Calculated properties

We ran r²SCAN on Mo in #229 (sheared along [001] on (110), cell otherwise free to relax) and found that its minimum Mo–Mo distance at maximum stress among atoms that are neighbors in the unstrained crystal is 2.55 Å and its d_max(Mo–Mo) at peak stress over the neighbour pairs of the undeformed lattice is 3.32 Å.